Computed values

CsBaSbBr$_{6}$ in P312, trigonal by PBEsol => relative permittivity ε$_{r}$ (electronic contribution, averaged over directions) 3.191, isotropically averaged refractive index n(λ → ∞) 1.786, Δn (n$_{e}$ − n$_{o}$) -0.116
ZnGa$_{2}$SnN$_{4}$ in I$\bar{4}$, tetragonal by PBEsol (remark: doubtful) => relative permittivity ε$_{r}$ (electronic contribution, averaged over directions) 7.386, isotropically averaged refractive index n(λ → ∞) 2.718
ZnTe in R3m, rhombohedral by N12 (remark: doubtful) => relative permittivity ε$_{r}$ (electronic contribution, averaged over directions) 8.465, isotropically averaged refractive index n(λ → ∞) 2.909; vs expt.: ZnTe (F-43m): electronic permittivity 7.3 (optical dielectric constant); ZnTe (cubic, F-43m): refractive index 2.7 (at 10600 nm)
InGa3P4 in Pmm2 by r2SCAN => relative permittivity ε$_{r}$ (electronic contribution, averaged over directions) 9.519, isotropically averaged refractive index n(λ → ∞) 3.085
Ba$_{4}$SnGeSeS$_{7}$ in P1, triclinic by r2SCAN => relative permittivity ε$_{r}$ (electronic contribution, averaged over directions) 4.657, isotropically averaged refractive index n(λ → ∞) 2.158
HgZn3S3Se in R3m by PBEsol (remark: doubtful) => relative permittivity ε$_{r}$ (electronic contribution, averaged over directions) 7.546, isotropically averaged refractive index n(λ → ∞) 2.747
Cd3Zn5S5Se3 in P3m1 by GAM => relative permittivity ε$_{r}$ (electronic contribution, averaged over directions) 5.819, isotropically averaged refractive index n(λ → ∞) 2.412
CsRb2P in Fm-3m by SG4 (remark: doubtful) => relative permittivity ε$_{r}$ (electronic contribution, averaged over directions) 7.384, isotropically averaged refractive index n(λ → ∞) 2.717
Cs$_{2}$K$_{3}$NaH$_{4}$F$_{2}$ in C2, monoclinic by r2SCAN => relative permittivity ε$_{r}$ (electronic contribution, averaged over directions) 2.475, isotropically averaged refractive index n(λ → ∞) 1.573
NaGaGeSe$_{3}$S in P1, triclinic by r2SCAN => relative permittivity ε$_{r}$ (electronic contribution, averaged over directions) 5.160, isotropically averaged refractive index n(λ → ∞) 2.272
KIO$_{3}$ in Pmn2$_{1}$, orthorhombic by r2SCAN => relative permittivity ε$_{r}$ (electronic contribution, averaged over directions) 3.430, isotropically averaged refractive index n(λ → ∞) 1.852; vs expt.: KIO3 (triclinic, P1): refractive index 1.7 (single crystal, at 500 nm, least principal value)
K2CdThTe4 in P2/m by EV93 => relative permittivity ε$_{r}$ (electronic contribution, averaged over directions) 6.477, isotropically averaged refractive index n(λ → ∞) 2.545
AgCd$_{2}$AlTe$_{4}$ in I$\bar{4}$2m, tetragonal, at 6 GPa by PBEsol (remark: doubtful) => relative permittivity ε$_{r}$ (electronic contribution, averaged over directions) 8.817, isotropically averaged refractive index n(λ → ∞) 2.969
SrMgZn$_{2}$F$_{8}$ in Cmmm, orthorhombic by PBEsol => relative permittivity ε$_{r}$ (electronic contribution, averaged over directions) 2.328, isotropically averaged refractive index n(λ → ∞) 1.526
Li$_{2}$MgGeSe$_{4}$ in I$\bar{4}$, tetragonal by PBEsol => relative permittivity ε$_{r}$ (electronic contribution, averaged over directions) 5.459, isotropically averaged refractive index n(λ → ∞) 2.336, Δn (n$_{e}$ − n$_{o}$) 0.093
SrO$_{2}$ in Cmcm, orthorhombic, (001)-plane biaxial strain: +1% by AM05 => relative permittivity ε$_{r}$ (electronic contribution, averaged over directions) 2.789, isotropically averaged refractive index n(λ → ∞) 1.670
RbO2Cl in Cmcm, on the lattice of KO2Cl by AK13 => relative permittivity ε$_{r}$ (electronic contribution, averaged over directions) 2.384, isotropically averaged refractive index n(λ → ∞) 1.544
Na$_{4}$GaI$_{2}$Cl$_{3}$ in Cm, monoclinic by r2SCAN => relative permittivity ε$_{r}$ (electronic contribution, averaged over directions) 3.282, isotropically averaged refractive index n(λ → ∞) 1.812
AgAcPb2Se4 in I4/mmm, tetragonal, at the lattice parameters of NaAcPb2Se4 by PBEsol (remark: doubtful) => relative permittivity ε$_{r}$ (electronic contribution, averaged over directions) 14.77, isotropically averaged refractive index n(λ → ∞) 3.843
Na$_{4}$Cl$_{3}$Br in Pm$\bar{3}$m, cubic by PBEsol => relative permittivity ε$_{r}$ (electronic contribution, averaged over directions) 2.655, isotropically averaged refractive index n(λ → ∞) 1.629, Δn (n$_{e}$ − n$_{o}$) 0.000
SrZnPtO4 in P2/m, No. 10 by r²SCAN+D3(BJ) => relative permittivity ε$_{r}$ (electronic contribution, averaged over directions) 4.447, isotropically averaged refractive index n(λ → ∞) 2.109
Rb4TeSeS4 in Cm, No. 8 by PBEsol (remark: doubtful) => relative permittivity ε$_{r}$ (electronic contribution, averaged over directions) 5.725, isotropically averaged refractive index n(λ → ∞) 2.393
BaIn$_{2}$O$_{4}$ in P2$_{1}$/m, monoclinic by AK13 => relative permittivity ε$_{r}$ (electronic contribution, averaged over directions) 3.681, isotropically averaged refractive index n(λ → ∞) 1.919
Al$_{2}$SnSe in I$\bar{4}$2d, tetragonal, (110)-plane biaxial strain: +2% by PBEsol (remark: doubtful) => relative permittivity ε$_{r}$ (electronic contribution, averaged over directions) 14.04, isotropically averaged refractive index n(λ → ∞) 3.747